Computed values

When RhAsS (#31) is calculated with revTPSS, the calculated band gap is 0.17 eV. Experimentally, RhAsS (phase not stated) has a band gap of 1.2 eV.

When Hf6Zn4InPb (#139) (+3% (001) biaxial strain) is calculated with r2SCAN+rVV10+SOC, the calculated band gap is 0.00 eV.

We ran AM05 on Sn2Si4C3Ge3 (#25) and found that its calculated band gap is 0.00 eV.

We ran LDA on Cr3GaTiSe8 (#160) (UUD spin structure) (remark: doubtful: the gap is so narrow that the bands may be crossed or inverted) and found that its calculated band gap is 0.05 eV.